DFT results

| formula | symmetry | theory | E_abs(Ce³⁺, lowest 4f→5d) [eV] | Ce³⁺ 5d–4f emission energy [eV] |
|---|---|---|---|---|
| LaAlBr6 | P-1 | r2SCAN+U ΔSCF, scaled to measurement | 3.55 | 3.39 |